Simulation summary

formula  case  method  remark  common logarithm of the forward reaction rate coefficient (per second, from the adsorbed state) at 250 °C
bare W(110)  reaction Ru(tmm)(CO)3 → C7H5O3Ru* + H* (by C-H scission; Ru(tmm)(CO)3 = tricarbonyl(trimethylenemethane)ruthenium) at a full inhibitor layer of butanal (bound by butanal → C4H7O* + ½ H2; 4.0 per nm²), less one molecule per cell,, 1.48 nm² cell, gas at 10 Pa  transition-state theory on rev-vdW-DF2//r²SCAN+rVV10  not checked against measurements; from a constrained structure, not a true saddle; the inhibitors move aside, over an unknown barrier; the top may be a constrained point on the way into the layer; with estimated vibrations  0.2
SiOCH, modeled as methylated amorphous SiO₂ with 2.8 Si-CH₃ and 1.4 OH per nm²  reaction O-H* + Ru(PhEt)(Et-chd) → O-Ru(PhEt)(Et-chd·H)* (Ru(PhEt)(Et-chd) = (1-ethyl-1,4-cyclohexadiene)(ethylbenzene)ruthenium), A = 1.45 nm², P = 10 Pa  transition-state theory on HSE06-D3(BJ)//r²SCAN+rVV10  r2SCAN+rVV10 missed its lab check on sticking probabilities; a lower path may exist; one patch of a glass that a learned potential made; the slab may have a lower form; with estimated vibrations  -1.9